compound, symmetry, system, functional, remark, result
(101) surface of α-cristobalite SiO2 with a single-silanol density of 4.9 nm⁻², -, "O atom (in C4H15HfN2O3Si; bonded to H and Hf; one of 2 alike) of the adsorbed product of the step Hf-O-H* + SiH(NMe2)3 → Hf-O-SiH(NMe2)2* + HNMe2 (earlier: HfCl4 binds at O-H and loses Cl as HCl, then H2O replaces the grafted group's Cl with OH, releasing HCl (three times)), coverage = 0.61/nm2", r²SCAN ΔSCF on r²SCAN+rVV10 geometries, not checked against measurements; the product may have lower forms, "O 1s core-level shift with respect to O bound to 2 H atoms in gaseous H2O -2.31 eV; O 1s BE shift, initial-state part (reference: O bonded to 2 H in gas-phase H2O) 0.20 eV; final-state component ΔE_final of the O 1s shift from O bonded to 2 H in H2O gas -2.51 eV"
amorphous In-Zn oxide (In:Zn = 1:5), -, "O atom (neighbours Zn at 2.01 Å (which has 4 O), Zn at 2.02 Å (4 O), In at 2.07 Å (4 O), Zn at 2.13 Å (5 O); 2.55 Å from the defect) at an O vacancy (charge 0; the missing O was bonded to 3 In and 2 Zn; nearest metals In at 1.5 Å, Zn at 2.2 Å, Zn at 2.3 Å, In at 2.6 Å and In at 2.6 Å)", HSE06 ΔSCF on r²SCAN geometries, not checked against measurements; a learned potential made the glass, "EB(O 1s) − ⟨EB(O 1s, defect-free film)⟩ 0.32 eV"
amorphous InGaZnO4 of low density (5.24 g/cm³), -, "O atom (of a hydroxyl; neighbours Zn at 1.97 Å (which has 4 O), In at 2.16 Å (3 O), In at 2.55 Å (6 O); H at 0.968 Å; 0.97 Å from the defect) at interstitial H (charge -1; as a hydroxyl; nearest metals Zn at 2.4 Å, In at 2.6 Å, In at 3.0 Å, Ga at 3.2 Å and Ga at 3.2 Å)", HSE06 ΔSCF on r²SCAN geometries, "a learned potential made the glass; metals trap two of the electrons, and in HSE06 such forms are almost never as stable as charge +1; includes a lasting rearrangement of the glass; without the cell's charged background, about 0.2 eV higher per unit of positive charge", "EB(O 1s) − ⟨EB(O 1s, defect-free film)⟩ 1.47 eV"
amorphous In-Ga-Zn oxide (In:Ga:Zn = 10:1:1), -, O atom (of those within 4 Å) whose 1s level changes most at an O vacancy holding two H (charge 0), LAK ΔSCF on r²SCAN geometries, not checked against measurements; a learned potential made the glass, "O 1s ⟨ΔEb⟩ over 4 sites (zero at the mean O binding energy of the film without defects) -0.07 eV; O 1s chemical shift with respect to the average O 1s binding energy in the defect-free film, lowest of 4 sites -0.70 eV; XPS binding-energy shift of O 1s from the oxygen average in the defect-free film (highest value among 4 sites) 0.36 eV; 1σ width of the O 1s core-level shift (CLS) distribution for 4 sites 0.45 eV"
amorphous In-Ga-Zn oxide (In:Ga:Zn = 4:1:1), -, O atom (of those within 4 Å) whose 1s level changes most at an O vacancy holding one H (charge -1; with two electrons trapped on metals), r²SCAN ΔSCF, "not checked against measurements; a learned potential made the glass; without the cell's charged background, about 0.2 eV higher per unit of positive charge; most sites may ionize in a larger cell; some sites aren't minima in HSE06; some sites include a lasting rearrangement of the glass; most sites are probably less stable than at charge +1", "O 1s ⟨ΔEb⟩ over 10 sites (zero at the mean O binding energy of the film without defects) -0.41 eV; O 1s chemical shift with respect to the average O 1s binding energy in the defect-free film, lowest of 10 sites -0.96 eV; XPS binding-energy shift of O 1s from the oxygen average in the defect-free film (highest value among 10 sites) 0.13 eV"
a-ZrO2-coated a-Al2O3, -, O atom (bonded to 2 Al at 1.77 to 1.83 Å and 1 Zr at 2.15 Å; 0.1 Å into the amorphous Al2O3 from the interface) in a stack, HSE06 ΔSCF, atoms' shifts narrowly missed their lab check; one small model of the interface; includes this model's interface dipole, O 1s binding energy shift relative to the average inside the amorphous ZrO2 0.83 eV
hexagonal La2O3, "P-3m1, no. 164", "zirconium dopant on a lanthanum site (Zr_La), charge +1, atom: O with 1 Zr at 2.06 Å, 3 La at 2.41 to 2.44 Å and 1 O at 2.63 Å, 2.1 Å from the defect", PBEsol ΔSCF on r²SCAN geometries, such values missed their lab check, O 1s binding energy shift with respect to the corresponding site in the pristine bulk 0.48 eV; O 1s BE shift referenced to the mean over O sites in the pristine host 0.61 eV
amorphous In-Ga-Zn oxide (In:Ga:Zn = 1:3:2), -, "O atom (neighbours Ga at 1.85 Å (which has 4 O), Ga at 1.87 Å (4 O), In at 2.13 Å (5 O)), defect-free, quenched sample 7", LAK ΔSCF on r²SCAN geometries, not checked against measurements; a learned potential made the glass, "EB(O 1s) − ⟨EB(O 1s, defect-free film)⟩ 0.36 eV"
clean Ge(100)-p(2×2) surface with asymmetric dimers, -, "O atom (bonded to H and C, and to Ge of the surface) of intact adsorbed iPrOH, coverage = 0.78/nm2", PBEsol ΔSCF on r²SCAN+rVV10 geometries, not checked against measurements, core-level O 1s binding-energy shift (relative to O bonded to H and C in gaseous iPrOH) -0.23 eV
monoclinic HfO2, P21/c, "F on O's site, charge +1, on the O site with 3 Hf at 2.04 to 2.14 Å, atom: O with 4 Hf at 2.10 to 2.29 Å, 4.2 Å from the defect", r²SCAN ΔSCF, such values missed their lab check, O 1s binding energy shift with respect to the corresponding site in the pristine bulk 0.45 eV; O 1s BE shift referenced to the mean over O sites in the pristine host 0.70 eV; initial-state contribution to the O 1s core-level shift relative to the same site in the perfect crystal 0.42 eV; final-state contribution to the O 1s core-level shift relative to the same site in the perfect crystal 0.03 eV
SiO2/GaN stack with interfaces on the polar GaN faces, -, O atom (bonded to 3 Si at 1.76 to 1.84 Å; 2.8 Å from the defect's centre; 2.9 Å into the amorphous SiO2 from the interface at the Ga face (0001) of GaN) at an O vacancy (charge +2; 4.4 Å into the amorphous SiO2 from the interface at the Ga face (0001) of GaN) in a stack, r²SCAN ΔSCF on HSE06 geometries, atoms' shifts narrowly missed their lab check; one small model of the interface; includes a wider rearrangement of the stack; atoms move off their sites; the defect has rebonded away from its first site, O 1s chemical shift from the average binding energy in the bulk-like region of the amorphous SiO2 in the absence of the defect 1.86 eV
amorphous Al2O3 layer on beta-Ga2O3(-201), -, O atom (bonded to 3 Al at 1.75 to 1.85 Å; 1.1 Å into the amorphous Al2O3 from the interface) in a stack, r²SCAN ΔSCF on HSE06 geometries, atoms' shifts narrowly missed their lab check; one small model of the interface; the glass has partly ordered; includes this model's interface dipole, O 1s XPS chemical shift from the mean line in the interior of the β-Ga2O3 layer 0.82 eV
SiO2/Si3N4 (model 2), -, O atom (bonded to 2 Si at 1.69 to 1.70 Å with an angle of 115°; 2.3 Å from the defect's centre; 2.1 Å into the amorphous Si3N4 from the interface) at a Si dangling bond (backed by three N) (charge 0; spin moment 1 μB; 2.3 Å into the amorphous Si3N4 from the interface) in a stack, r²SCAN ΔSCF on HSE06 geometries, atoms' shifts narrowly missed their lab check; one small model of the interface; the mean of any spin-split line, change in the same atom's O 1s binding energy on introducing the defect 0.00 eV
amorphous HfO2 film between (0001)-oriented ruthenium electrodes, -, O atom (bonded to 2 Hf at 1.99 to 2.12 Å and 1 Ru at 2.30 Å; 1.9 Å into the amorphous HfO2 from the electrode's outer plane) in a stack, r²SCAN ΔSCF, "atoms' shifts narrowly missed their lab check; one small model of the interface; the stack has a lower, rebuilt form; the shift's zero is unsure by a few tenths of an eV", "O 1s BE shift (reference: mean peak position in amorphous HfO2, 3–5.5 Å from the metal) 0.06 eV"
Si(110)–SiO2 interface, -, O atom (bonded to 2 Si at 1.62 to 1.63 Å with an angle of 131°; 5.9 Å into the amorphous SiO2 from the interface) in a stack, HSE06 ΔSCF, atoms' shifts narrowly missed their lab check; one small model of the interface, O 1s binding energy shift relative to the average inside the amorphous SiO2 0.09 eV
a-Al2O3-coated a-InGaZn4O7, -, O atom (bonded to 2 Zn at 1.92 to 2.04 Å and 1 In at 2.04 Å; 6.6 Å into the amorphous InGaZn4O7 from the interface) in a stack, HSE06 ΔSCF, atoms' shifts narrowly missed their lab check; one small model of the interface, O 1s binding energy shift relative to the average inside the amorphous InGaZn4O7 -0.36 eV